Simulation summary

compound, symmetry, functional, energy per atom referenced to the Ima2 structure [meV per atom]
tetragonal NbSrNO₂, P4/mmm, vdW-DF, 83.85